crystal; symmetry; case; theory; remark; result
GaN; -; Be(i)–Mn(Ga), charge +2, spin 2, about Cs symmetry, nucleus: Mn with 4 N at 1.93 to 2.21 Å, part of the defect and with the most spin; PBEsol on HSE06 geometries; not checked against measurements; ⁵⁵Mn quadrupole coupling constant CQ 66.4 MHz
gas-phase dissociative ionization e⁻ + Al(OH)(Me-amd)2 → Al(Me-amd)2 + OH⁺ + 2 e⁻; -; Me-amd: N,N'-dimethylacetamidinato; PBE0-D3(BJ)//ωB97X-D3(BJ); not checked against measurements; thermochemical onset at 0 K 18.37 eV
gas-phase dissociative electron attachment e⁻ + MgCpPh → MgPh⁻ + Cp; -; -; B2GP-PLYP-D3(BJ)//ωB97X-D3(BJ); not checked against measurements; thermochemical onset at 0 K 2.55 eV
dissociation of adsorbed CH3CH(CH2)NC(CH3)NC(CH3)CH3 into CH3C(CH3)NC(CH3)NCH(CH2)CH2* and H* on Al-terminated NiAl(100); -; -; optB88-vdW//rev-vdW-DF2; the same calculation in rev-vdW-DF2 missed its lab check; forward barrier Ea,fwd, referenced to the adsorbed reactant 1.20 eV
InGaZnO4; P2/m; Re on Ga's site, Ga and Zn ordered in rows, charge +1, spin 3/2, about C1 symmetry, nucleus: O with 1 Ga at 1.87 Å, 1 Re at 1.99 Å and 1 Zn at 2.08 Å, 1.99 Å from the atom with the most spin; hybrid DFT (HSE06); -; "oxygen-17 hyperfine interaction tensor eigenvalue closest to zero -14.0 MHz; ¹⁷O A-tensor eigenvalue of intermediate magnitude -25.5 MHz; principal component of A(¹⁷O) with the largest absolute value -27.1 MHz; core-polarization contribution to the ¹⁷O isotropic hyperfine coupling constant 3.99 MHz"
reactant complex (RC) of the protolysis GeCl2(OH)2(g) + H2O(g) → GeCl(OH)3(g) + HCl(g); -; singlet spin state; PBE0-D3(BJ)//ωB97X-D3(BJ); not checked against measurements; 298 K enthalpy referenced to the isolated reactants -32.9 kJ/mol
TiSi2; #63; vacancy-mediated Cr diffusion, substituting for Ti, with an Ti vacancy partner, cell setting a < c < b; DFT (r2SCAN); not checked against measurements; binding energy of the solute–vacancy pair (positive values mean binding) 0.06 eV
CaF2(111); -; reaction Ca* + F* + H(Me2amd)(g) → Ca(Me2amd)* + HF(g) (Me2amd = N,N'-dimethylacetamidinate) at a top Ca atom (originally bonded to 7 F), 1.52 nm² cell; HSE06-D3(BJ)//r2SCAN+rVV10; not checked against measurements; reaction energy of the ligand's uptake 1.16 eV
gaseous NbPhCl4; -; name: tetrachloro(phenyl)niobium; ωB97M-V//ωB97X-D3(BJ); -; "ΔE_relax (cation, neutral geometry → cation geometry) -0.51 eV; energy of the relaxed anion relative to the anion at the neutral geometry -0.38 eV"
Ta4N3; #139; Pd(Ta), ordered-vacancy NaCl-type structure, most stable of the symmetry-inequivalent sites; DFT (r2SCAN); "not checked against measurements; the ideal crystal is unstable in this method"; defect formation energy of dissolved Pd, chemical potentials fixed by bulk Pd and bulk Ta 1.64 eV
Al-terminated θ-CuAl2(001) with one Cu atom 1.0 Å below the surface replaced by Sc; -; Sc shifts off the site during geometry optimization; r2SCAN+rVV10 on rescaled rev-vdW-DF2 geometries; "the same calculation in rev-vdW-DF2 missed its lab check on pure metals; a whole plane shifted sideways, so it may depend on the slab's size; reference state: in this small cell a structure with slid planes lies lower"; energy of segregation from the corresponding site 3.5 Å deep to this site (negative if favorable) -1.25 eV
AlN(10-10) with coadsorbed NH2 and H, one on each first-layer Al and N atom, respectively; -; "surface N atom (bonded to 2 H and Al, and to Mo of the adsorbate; 0.1 Å above the adsorbate-free surface's top heavy atom) beside intact adsorbed MoO2Cl2, θ = 1.08 nm⁻²"; PBEsol ΔSCF on r2SCAN+rVV10 geometries; its lab check passed, but had no case like this; "EB(N 1s) (adsorbate-free surface E_vac = 0, calibrated to one experimental line) 402.17 eV; N 1s CLS relative to the substrate component 1.23 eV"
clean Y2O3(111) slab with the bixbyite structure; -; reaction YCl3(DME)* + 3 H* (on O) → Y vacancy holding 3 H + YCl3(DME)(g) (DME = 1,2-dimethoxyethane) at a top Y atom (originally bonded to 5 O), A = 1.94 nm² per surface cell; RPBE//r2SCAN+rVV10; "not checked against measurements; a state may be metastable"; ΔE_des of the etch product 3.35 eV
amorphous In-Zn oxide (In:Zn = 1:2); -; "metal with a share of the trapped electrons at an O vacancy holding one H (charge -1; with two electrons trapped on metals)"; HSE06 ΔSCF on r2SCAN geometries; "not checked against measurements; a learned potential made the glass; most sites may ionize in a larger cell; some sites include a lasting rearrangement of the glass; most sites are probably less stable than at charge +1"; "dispersion (1 s.d.) of indium 3d core-level shifts among the 21 such sites occupied by indium 0.27 eV; dispersion (1 s.d.) of zinc 2p core-level shifts among the 19 such sites occupied by zinc 0.32 eV"
ferroelectric orthorhombic HfO2; -; O(i)–Zr(Hf), charge +1, spin 1/2, about C1 symmetry, nucleus: O with 1 O at 1.31 Å, 1 Zr at 2.16 Å and 2 Hf at 2.19 to 2.84 Å, part of the defect, 1.31 Å from the atom with the most spin; r2SCAN on HSE06 geometries; "this charge is never the stable one; the electron may be partly the host's own"; "¹⁷O quadrupolar coupling constant CQ -14.6 MHz; ∫(ρ↑ − ρ↓) dV over the atom's Voronoi cell 0.317 electrons"
monoclinic ZrO2; #14; N(O)–F(O), charge -1, spin 1/2, on the O site with 4 Zr at a mean 2.21 Å and the O site with 3 Zr at a mean 2.09 Å, about C1 symmetry, nucleus: Zr with 7 O at 2.05 to 2.30 Å, 3.3 Å from the atom with the most spin; r2SCAN on HSE06 geometries; not checked against measurements; ⁹¹Zr quadrupole coupling constant CQ -21.2 MHz
α-quartz SiO2; P3221; Ga on Si's site next to Ga on Si's site, charge -1, spin 1/2, about C1 symmetry, nucleus: Ga with 4 O at 1.77 to 1.92 Å, part of the defect, 1.92 Å from the atom with the most spin; DD-PBE0 on HSE06 geometries; the isotropic part lacks core polarization; "Fermi contact term for ⁶⁹Ga -66.6 MHz; anisotropic part (A∥ − a_iso)/2 of the ⁶⁹Ga hyperfine interaction -1.63 MHz"
amorphous In-Ga-Zn oxide (In:Ga:Zn = 1:1:4); -; "Zn atom (with a share of the trapped electrons; neighbours O at 1.95, 2.00 and 2.09 Å; nearest metal Zn at 2.59 Å; 4.69 Å from the defect) at interstitial H (charge -1; as a hydroxyl; nearest metals Zn at 2.3 Å, Zn at 2.5 Å, Zn at 2.5 Å, Zn at 2.6 Å and Ga at 2.9 Å)"; DFT (r2SCAN); "a learned potential made the glass; it may ionize in a larger cell; metals trap two of the electrons, and in HSE06 such forms are almost never as stable as charge +1; includes a lasting rearrangement of the glass"; ns(defect) − ns(no defect) within the same atom's sphere 0.07
β-Ga2O3; C2/m; Ca on Ga's site next to interstitial Ga, charge +1, spin 1/2, on the Ga site with 6 O at a mean 2.00 Å, about C1 symmetry, nucleus: O with 3 Ga at 1.82 to 1.84 Å, 1.82 Å from the atom with the most spin; r2SCAN on HSE06 geometries; "this charge is never the stable one; in a test radical the isotropic part was over 25% off the all-electron value"; "isotropic ¹⁷O hyperfine constant A_iso -83.3 MHz; anisotropic part b of the ¹⁷O hyperfine interaction (A∥ = a_iso + 2b) -7.78 MHz"
electron-induced fragmentation of Pt(OH)(Me-amd) vapor into Pt(OH) + Me-amd⁺ (rearranged) + 2 e⁻; -; Me-amd: N,N'-dimethylacetamidinato; r2SCAN-D4//ωB97X-D3(BJ); not checked against measurements; thermochemical onset at 0 K 12.09 eV
an extra Co atom in amorphous SiO2 with one OH group to six Si; -; charge +1, mean over cells; DFT (r2SCAN); "not checked against measurements; the glass is a bond-switching model"; ΔE‡ for 10 Å migration from the lowest-energy site 0.89 eV
gaseous Ru(EtCp)Me(CO)2; -; name: dicarbonyl(ethylcyclopentadienyl)(methyl)ruthenium; G0W0@ωB97X-D3(BJ)//ωB97X-D3(BJ); not checked against measurements; "binding energy of occupied level 19, counted from the highest, with levels of like energy grouped 17.2 eV; binding energy of occupied level 20, counted from the highest, with levels of like energy grouped 18.1 eV; binding energy of occupied level 21, counted from the highest, with levels of like energy grouped 18.4 eV; binding energy of occupied level 22, counted from the highest, with levels of like energy grouped 18.5 eV; binding energy of occupied level 23, counted from the highest, with levels of like energy grouped 20.9 eV; binding energy of occupied level 24, counted from the highest, with levels of like energy grouped 22.8 eV"
reaction Ir(acac)(CO)2* → Ir(CO)2* + acac* on Ir(211) precovered with 7.7 NH per nm²; -; 1.82 nm² cell, acac: acetylacetonate; rev-vdW-DF2; this method missed its lab check on clean surfaces' barriers; "transition-state energy referenced to the vapor-phase reactant -1.86 eV; transition-state destabilisation relative to the clean surface, both energies referenced to the gas (positive = less stable) 2.44 eV"
gas-phase reaction Hf(CH3O)3Cp + SiH(OSiH3)3 → HfH(CH3O)3 + Si(OSiH3)3(cyclo[CHCHCHCHCH]); -; "second reactant: a molecular model of a hydride; surface modeled: silica"; ωB97X-D3(BJ); -; "ΔSr(T = 298 K, P = 1 bar) 7.8 J/(mol K); zero-point energy difference (products minus reactants) -6.4 kJ/mol"